DFT results

We ran r²SCAN with HSE06 band edges on the Ti2Pd3–3C-SiC(100) interface (remark: this method failed its lab check) and found that its n-type SBH is 0.68 eV and its p-type SBH is 1.55 eV. We ran r²SCAN+rVV10 with HSE06 band edges on a film of Re(0001) on In2O3(0001) (corundum type) and found that its n-type SBH is -0.24 eV.